First-principles data

Formula; Symmetry; Theory; Density of states within about 0.4 eV of the Fermi level [states/eV per atom]
TiTa2NbO8; Immm; r2SCAN meta-GGA; 0.500